First-principles data

Formula, Symmetry, System, Theory, Remark, Surface energy relative to the bulk and H2 molecules [J/m²]
4H-germanium(10-10) slab, P63/mmc, 10.4 Å film with H-terminated surfaces, PET-MAD-S 1.6+D3(BJ) (machine-learned potential), -, 0.488
SiGe(100) slab, I-4m2, 3.9 Å film with H-terminated surfaces, GGA-PBE, doubtful: it includes the strain energy of another functional's geometry, 0.227
hexagonal diamond silicon(10-10) slab, P63/mmc, 6.6 Å film with H-terminated surfaces, GGA-PBEsol, -, 0.181